{"formula": "MoVS4", "sg": "P-3m1, trigonal", "xc": "DFT-LDA", "net spin moment [μ_B/atom]": 0.1}
{"formula": "MgCdTe2", "sg": "R3m, rhombohedral", "xc": "DFT (PBEsol)", "lowest optical phonon frequency at Γ (imaginary shown as negative) [cm⁻¹]": 33.68}
{"formula": "In4P3As", "sg": "Pm, monoclinic", "xc": "DFT (r2SCAN)", "polycrystalline transverse sound velocity [km s⁻¹]": 2.577, "elastic-constant Debye temperature TD [K]": 287.3}
{"formula": "Zr2S2SeTe", "case": "sheet, +1.5% biaxial strain in its plane", "xc": "DFT (PBE)", "electron affinity χ [eV]": 4.9}